Simulation summary

AlNiCoSc2 in #44 / r2SCAN / shortest Co–Ni distance 2.38 Å / shortest Co–Al distance 2.45 Å / shortest Sc–Ni distance 2.64 Å
BiZn3Ba3 in #176 / r2SCAN / nearest-neighbour Zn–Zn distance 2.63 Å / shortest Ba–Zn distance 3.43 Å / shortest Ba–Bi distance 3.58 Å